Computed values

- amorphous SiO2 of ordinary density, built by bond switching, reaction Si-O + HBr → Si-Br + H-O of one molecule with one Si-O bond, at one 1.6 Å bond picked as typical, with the attacked Si bonded to 4 O, and the leaving O to 2 Si at an angle of 155° to the bond: rev-vdW-DF2 on r²SCAN+rVV10 geometries (remark: barely checked against measurements; the glass is a bond-switching model; probably about 0.2 eV too low, to judge by coupled cluster on molecules; the attacked bond doesn't fully break) TS energy (relative to the isolated molecule and bare glass) 1.91 eV, ΔE‡ relative to the molecule's lowest minimum beside the bond 1.36 eV
- Ru(10-10) slab with a single H-for-Ru substitution at 0.7 Å depth, H relaxed to one side of the vacancy, including the energy of vacancy formation: rev-vdW-DF2 (remark: this method missed its lab check on pure metals) E_f(H_Ru) with μ_H = ½ E(H2, g) and μ_Ru from bulk Ru 1.15 eV, energy change on moving the impurity to this site from an equivalent site 4.6 Å below the surface -1.41 eV
- aqueous cleavage of the Si-O bond of Si(OH)3-OC(O)CH3 (a cluster model of deposited SiO2) by water (helped by H3PO4), associative pathway, 3 additional explicit waters, etchant concentration 1 mol/L: LC-ωPBE-D3(BJ)/SMD//B3LYP-D4 (remark: this method missed its lab check) ΔG‡(25 °C, largest rise from reactants or any earlier minimum) 47.6 kJ mol⁻¹, common logarithm of the transition-state theory (TST) rate per bond per second in 1 molar etchant at 25 °C 4.5
- CH2CCHCCH* on Al/Cu-terminated η2-CuAl(001), Miller indices in the b < c < a setting: rev-vdW-DF2 change in zero-point energy upon adsorption 0.05 eV, net Bader charge of the adsorbate -2.63 e, work function change upon adsorption at one adsorbate per 1.23 nm² 0.37 eV, highest-frequency harmonic mode of the adsorbate 2957 1/cm
- HfSiO4 (I41/amd), Ti on Hf's site, charge -2, spin 1, about Cs symmetry: PBEsol on HSE06 geometries total spin population on the Hf atoms 0.13 electrons, total spin population on the O atoms 0.25 electrons, total spin population on the Si atoms 0.03 electrons, total spin population on the Ti atoms 1.58 electrons
- amorphous Ga-Zn oxide (Ga:Zn = 5:1), Ga atom (bonded to 4 O; 3.34 Å from the defect) at an O vacancy holding two H (charge +2; as one H on metal and a hydroxyl; the missing O was bonded to 3 Ga; nearest metals Ga at 1.8 Å, Ga at 1.8 Å, Ga at 2.5 Å, Ga at 3.3 Å and Ga at 3.4 Å): r²SCAN (remark: not checked against measurements; a learned potential made the glass; without the cell's charged background, about 0.2 eV higher per unit of positive charge; with the core hole its sign may differ) initial-state contribution to the Ga 1s binding energy shift from the average over Ga atoms in the defect-free film 0.24 eV, initial-state chemical shift of the Ga 1s XPS binding energy from the same atom's defect-free value 0.06 eV
- the transition state of the gas-phase insertion MoCp2Cl2 + SiCl2 → Mo(SiCl3)Cp2Cl, singlet path: ωB97X-D3(BJ) (remark: spin-contaminated) imag. freq. (abs. value) 395 1/cm, sum of Hirshfeld charges on the atoms of the first reactant 0.33 e, absolute net spin density on the first-reactant fragment 0.24
- isolated Ru adatom on Pt(111) covered with 0.25 ML of N: RPBE (remark: not checked against measurements; the adatom is metastable, as it's lower once it enters or rearranges the surface; it may sink or react before it hops; the added element's arrangement is assumed) adatom migration barrier for hopping in the most favourable direction 0.868 eV
- hydroxylated wurtzite ZnO(10-10) with 3.0 on-top OH, 3.0 μ-OH and 3.0 H2O per square nanometre, C atom (in C6H18N3Zr; bonded to 3 H and N; one of 6 alike) of the adsorbed product of the step O-H* + Zr(NMe2)4 → O-Zr(NMe2)3* + HNMe2, adsorbed at an areal density of 0.75/nm²: HSE06 ΔSCF on r²SCAN+rVV10 geometries (remark: not checked against measurements; the product may have lower forms) C 1s CLS relative to gas-phase Zr(NMe2)4 reference (C bonded to 3 H and N, mean over 8 atoms) -0.88 eV
- ruthenium substituted on an Si site at the coincidence interface of tetragonal WSi2(110) with Si-terminated 3C-polytype SiC(111), most compressed Si site substituted (one solute per 0.71 nm²), 4:9 commensurate cells, misorientation 0.2°, SiC strains -1.7% and -2.5%: r²SCAN (remark: not checked against measurements; an idealized interface, with no sites tried inside the SiC) bulk-to-segregation-site energy difference for the solute, substitutional in bulk WSi2 as reference (negative = exothermic segregation) -0.31 eV
- hydroxylated monoclinic HfO2(-111) surface (2.3 terminal OH/nm², 2.3 bridging OH/nm²), C atom (in C4H12N2Sb; bonded to 3 H and N; 1.1 Å above the adsorbate-free surface's top heavy atom; one of 3 alike) of the adsorbed product of the step O-H* + Sb(NMe2)3 → O-Sb(NMe2)2* + HNMe2, adsorbed at an areal density of 0.76/nm²: r²SCAN ΔSCF on r²SCAN+rVV10 geometries (remark: not checked against measurements; the product may have lower forms; less sure, as electrons probably drifted into a level that the hole pulls down) core-level C 1s binding-energy shift (relative to C bonded to 3 H and N in gaseous Sb(NMe2)3) -0.09 eV, final-state (screening) part of the C 1s shift (relative to C bonded to 3 H and N in gaseous Sb(NMe2)3) -1.17 eV
- gas-phase oxidative-addition pathway from Pt(CH3)2(CO)2 + CH3OH to PtH(CH3O)(CH3)2(CO)2: transition-state theory with Eckart tunneling on ωB97M-V//ωB97X-D3(BJ) (remark: this method missed its lab check on rates; may be far slower at low pressure) log10(k∞/k_coll) at 100 °C -44.9, log10(k∞/k_coll) at 200 °C -36.7, log10(k∞/k_coll) at 300 °C -31.3, log10(k∞/k_coll) at 400 °C -27.4
- bare MgO (100) substrate, B atom (bonded to 3 F, and to O of the surface) of intact adsorbed BF3, adsorbed at an areal density of 0.71/nm²: HSE06 ΔSCF on r²SCAN+rVV10 geometries (remark: not checked against measurements) B 1s binding energy shift relative to B bonded to 3 F in gas-phase BF3 -4.27 eV
- HBr adsorbed on Si(111), with one OH on each top Si atom, coverage 0.87 per nm², intact: rev-vdW-DF2//r²SCAN+rVV10 (remark: not checked against measurements; an idealized termination; at best metastable, as a reacted form is lower in r2SCAN+rVV10) adsorption energy (negative if bound) -0.21 eV
- (110) surface of α-PdCl2, reaction Pd* + 2 Cl* + HBr(g) → Pd vacancy + PdClBr(g) + HCl(g) at a top Pd atom (originally bonded to 4 Cl), surface unit cell of 1.55 nm²: RPBE//r²SCAN+rVV10 (remark: r2SCAN+rVV10 missed its lab check on which materials etch; another spin state is close in energy) overall ΔE per removed atom 2.07 eV
- a Si dangling bond (backed by three Si) near the interface of HfO2 on Si(001), 0.7 Å into the Si from interface 2, the lower (001) face of Si against HfO2, total charge 0, reaction: Si-H + HCl → Si-Cl + H2: HSE (remark: one path at one site in one model; not checked against measurements) ΔE(∞), reactants and products each at infinite separation -0.69 eV
- RhSi (Pnma), Mn migration by the vacancy mechanism, on Rh's site, paired with a vacancy of Rh, axes b < a < c, rich limits set by the pure elements or spontaneous vacancies, ignoring other compounds: r²SCAN (remark: this method missed its lab check; an upper bound; diffusion in real samples may be far faster) diffusion activation energy at the equilibrium vacancy concentration under Rh-rich conditions 5.77 eV, diffusion activation energy at the equilibrium vacancy concentration under Si-rich conditions 4.08 eV
- Mg- and W-codoped o-HfO2 (Pca2₁), Mg at 6.25% and W at 6.25% of the cation sublattice, zero stress, one Hf28Mg2W2O64 SQS supercell, coherent switching, oxygen moving across the cation planes, Pbcm pathway: r²SCAN+rVV10 (remark: not checked against measurements) activation barrier for ferroelectric switching 149.7 meV per formula unit, energy difference between the reversed and initial states at fixed dopant positions 2.1 meV per formula unit, spontaneous polarization Ps (half the switched charge along c) 69.3 μC/cm2
- a shorted capacitor of wurtzite Ga0.67Sc0.33N (0001) between Cu(111) electrodes, 8 cation planes thick, ordered alloy with zigzag chains of the rarer cation, fcc Cu strained to fit the film, abrupt single-domain model: PBEsol with a finer k-mesh on r²SCAN+rVV10 geometries (remark: the same calculation in HSE06 missed its lab check) conduction-band offset from the electrode Fermi level (P away from the interface) 1.50 eV, Φn (P pointing toward the interface) 1.52 eV, EF − EV at the interface that the polarisation points away from 1.54 eV, EF − EV at the interface that the polarisation points towards 1.52 eV
- a-Ga2O3, O atom (neighbours Ga at 1.86 Å (which has 4 O), Ga at 1.93 Å (5 O), Ga at 2.02 Å (5 O); 2.68 Å from the defect) at an O vacancy with one H 2.9 Å away (charge 0; as H on metal; the missing O was bonded to 3 Ga; the metals nearest to the vacant site are Ga at 1.4 Å, Ga at 1.8 Å, Ga at 2.6 Å, Ga at 3.4 Å and Ga at 3.5 Å): r²SCAN (remark: not checked against measurements; a learned potential made the glass; this form is never the stable one in HSE06) Fermi contact coupling A_iso of ¹⁷O -89.0 MHz, ¹⁷O hyperfine tensor eigenvalue closest to zero -65.0 MHz, ¹⁷O HFC tensor principal value of intermediate magnitude -66.0 MHz, principal ¹⁷O HFCC (largest in magnitude) -136 MHz
- bare AlN (10-10) substrate, C atom (in C9H24HfN3; bonded to 3 H and C; one of 3 alike) of reacted Hf(NEtMe)4 (split into C9H24HfN3 (on Al and N) and C3H8N (on Al)), adsorbed at an areal density of 0.59/nm²: PBEsol ΔSCF on r²SCAN+rVV10 geometries (remark: its lab check passed, but had no case like this; other products may be lower) C 1s BE (vs. E_vac of the adsorbate-free surface, one-point calibration to experiment) 290.11 eV
- bilayer of MoSiGeN4 (N-Si-N-Mo-N-Ge-N from the bottom) in AbBcBbA AbBcBbA stacking, site order: bottom to top, uppercase = anion: rev-vdW-DF2 (remark: not checked against measurements) energy difference from the AbBcBbA BcCaCcB stacking 57.32 meV per unit cell, distance from the top atomic plane of the lower layer to the bottom atomic plane of the upper layer 3.459 Å, Δφ (electrostatic potential in vacuum, above minus below) -1043.9 mV
- alpha-Al2O3 (R-3c), complex formed by a hydrogen interstitial and a substitutional hafnium impurity at the aluminum site, global-minimum configuration found for each charge state: r²SCAN (remark: not checked against measurements) charge-state transition level (0/−) referenced to the VBM 6.77 eV, rate of change with pressure of ET − EV for the (0/-1) level 15 meV/GPa, d(EC − ET)/dp, 0/-1 level 34 meV/GPa
- amorphous Ga-Zn oxide (Ga:Zn = 2:1), O atom (bonded to 3 Ga; 3.81 Å from the defect) at an O vacancy (charge +2; the missing O was bonded to 2 Ga and 1 Zn; nearest metals Zn at 2.2 Å, Ga at 2.9 Å, Ga at 3.4 Å, Ga at 3.4 Å and Zn at 3.4 Å): r²SCAN (remark: not checked against measurements; a learned potential made the glass; includes a lasting rearrangement of the glass; without the cell's charged background, about 0.2 eV higher per unit of positive charge; with the core hole its sign may differ) initial-state contribution to the O 1s binding energy shift from the average over O atoms in the defect-free film -0.28 eV, initial-state chemical shift of the O 1s XPS binding energy from the same atom's defect-free value 0.13 eV